Calculated properties

Compound  Space group  System  Functional  Remark  Result
CeRhAl  Pnma  dilute Si solute  r²SCAN  it replaces Al; with a chemical potential of -1.05 eV for the replaced atom  solution energy E_sol (elemental solute reference) -1.42 eV
SrIrP  P213  (110) surface, ending in half a plane of Sr over SrIrP  r²SCAN  -  E_vac − E_F 2.19 eV
SbTeSe  C2/m  -  r²SCAN+rVV10  -  ionization potential of the 2D sheet 4.62 eV; monolayer electron affinity 3.55 eV; layer thickness z_max − z_min from atomic coordinates 2.56 angstrom; bulk interlayer spacing 5.83 angstrom; shortest distance between atoms in adjacent layers 3.37 angstrom
Ag2In2SeS3  C2  (001) surface, ending in S over In and, on the other side, ending in Ag over Se  r²SCAN+rVV10  -  γ_avg 0.52 J/m^2; mean direction-averaged surface stress (tensile positive) 0.1 N/m
C8H7KO2S  P21/c, #14  vacancy on the oxygen sublattice, 4e site (0.1, 0.06, 0.66)  r²SCAN+rVV10 with HSE06 band edges  -  (2+/1+) thermodynamic transition level above the valence band edge 0.33 eV; (2+/1+) thermodynamic transition level below the conduction band edge 3.98 eV; (1+/0) thermodynamic transition level above the valence band edge 1.69 eV; (1+/0) thermodynamic transition level below the conduction band edge 2.62 eV; (0/1-) thermodynamic transition level above the valence band edge 3.40 eV; (0/1-) thermodynamic transition level below the conduction band edge 0.90 eV
4H-aluminum nitride  -  silicon substituting for nitrogen, on the 2a site, fractional coordinates 0, 0, 0.31  r²SCAN with HSE06 band edges  further charges may be stable  (0/1-) thermodynamic transition level above the valence band edge 3.17 eV; (0/1-) thermodynamic transition level below the conduction band edge 2.14 eV
SrCaSiO4 (calcium strontium orthosilicate)  P21/m, #11  (001) surface, terminated by Sr over O, from the bulk band edges  r²SCAN  -  electron affinity χ -1.45 eV
Ti0.625Zr0.375O2  Pbca, #61  configurationally random alloy  r²SCAN  -  mean nearest-neighbor Ti–O bond distance 1.98 angstrom; mean nearest-neighbor Zr–O bond distance 2.09 angstrom
DyPS4  I41/acd, #142  nickel substituting for dysprosium, on the 8a site, fractional coordinates 0, 0.25, 0.38  r²SCAN with HSE06 band edges  -  emission FWHM at 300 K for electron capture in charge state 0 0.48 eV
geikielite (magnesium titanate)  -  (0001) surface, terminated by Mg over 3 O  r²SCAN  -  vertical relaxation of surface magnesium (negative towards the centre of the slab) -0.62 angstrom
C9H5CrNO4  P21/c  H vacancy, site 4e at 0.47 0.16 0.99, in equilibrium with the phases into which the crystal would decompose  r²SCAN+rVV10 with HSE06 band edges  -  E_form at the VBM (q = +1) 0.77 eV; E_form at the VBM (q = 0) 1.46 eV; E_form at the VBM (q = -1) 4.08 eV
B2 RuGa  -  (100) surface, terminated by Ga over Ru and, on the other side, terminated by Ru over Ga  r²SCAN  -  γ_avg 2.50 J/m^2; mean direction-averaged surface stress (tensile positive) -0.7 N/m
Cr0.5Ru0.5O2  P42/mnm  random alloy  r²SCAN+U  -  cell volume per atom 10.1 Å^3/atom
Cd3ZnS4  P-43m  -  r²SCAN  -  distance to the convex hull 13 meV per atom; E_coh 2.90 eV per atom; mass density 4.63 g/cm^3
Li4UO5  I4/m, #87  magnesium substituting for lithium  HSE06  -  (1+/0) thermodynamic transition level above the valence band edge 3.29 eV; (1+/0) thermodynamic transition level below the conduction band edge 0.75 eV
rutile tin dioxide  -  diffusion of interstitial fluorine, +1 charge state  HSE06  this method missed its lab check  barrier height for migration in the [1 1 0] direction 1.99 eV
alpha-silicon nitride  -  scandium substituting for silicon, 6c site (0.08, 0.51, 0), most favorable growth conditions for this defect  r²SCAN with HSE06 band edges  further charges may be stable  defect formation energy at mid-gap 1.71 eV
Gd3CuO6  P-1, #2  -  r²SCAN  -  ΔH_f -2.97 eV per atom
PtO2N2  R-3m, #166  vacancy on the oxygen sublattice  r²SCAN+rVV10 with HSE06 band edges  -  no. of unpaired e⁻ (charge 0) 0.00; no. of unpaired e⁻ (charge -1) 1; no. of unpaired e⁻ (charge -2) 2
perovskite-type PrRh3B  -  (110) surface, terminated by a half-occupied layer of Rh over PrRhB  r²SCAN  -  mean tensile surface stress (τ_11 + τ_22)/2 1.8 N/m
Na2PtH6  Fm-3m  Li on Na's site, in equilibrium with the phases into which the crystal would decompose  r²SCAN with HSE06 band edges  further charges may be stable  defect formation energy at mid-gap 0.42 eV
Ba5Sb3F  I4/mcm, #140  diffusion of interstitial barium, ion charge: 2, path: the easiest  HSE06 on a learned potential's paths  -  migration barrier 0.18 eV
kieserite (MgSO4·H2O)  -  fluorine substituting for oxygen, 4e site (0, 0.88, 0.25)  DD-RSH-CAM  -  (1+/1-) thermodynamic transition level above the valence band edge 5.98 eV; (1+/1-) thermodynamic transition level below the conduction band edge 4.81 eV
Cs2Mo3As3  P-6m2, #187  (11-20) surface, terminated by 2 As over Cs  r²SCAN+rVV10  -  mean tensile surface stress (τ_11 + τ_22)/2 0.2 N/m